Calculated properties

## half-Heusler TaIrSn
DFT-r2SCAN results
density: 13.75 g/cm³
cohesive energy: 6.73 eV/atom

## NaLa4AgO8 (Cmmm), non-spin-polarized
DFT-r2SCAN results
density: 6.41 g/cm³
cohesive energy: 5.92 eV/atom

## PtTe (R-3m)
r2SCAN+rVV10 results
density: 11.69 g/cm³
energy above competing phases: -8 meV/atom
cohesive energy: 4.68 eV/atom
states at Fermi level: 0.44 per eV per atom

## rutile-type chromium dioxide
DFT-PBEsol results
density: 5.01 g/cm³
energy above competing phases: -29 meV/atom
states at Fermi level: 0.25 per eV per atom
experiment: density = 4.8 g/cm³ (powder)

## Ba2RuO3 (Immm)
DFT-r2SCAN results
density: 6.68 g/cm³
energy above competing phases: 87 meV/atom
cohesive energy: 5.32 eV/atom

## Zn6In2AlAs3Se6 (Imm2)
DFT-r2SCAN results
density: 5.16 g/cm³
cohesive energy: 2.97 eV/atom

## MnFeCr10N12 (P4mm)
DFT-r2SCAN results
density: 6.17 g/cm³
energy above competing phases: 36 meV/atom
cohesive energy: 4.92 eV/atom
states at Fermi level: 0.12 per eV per atom

## wurtz-stannite Ag2CdSiS4
r2SCAN+rVV10 results
density: 4.60 g/cm³
energy above competing phases: -8 meV/atom
cohesive energy: 3.65 eV/atom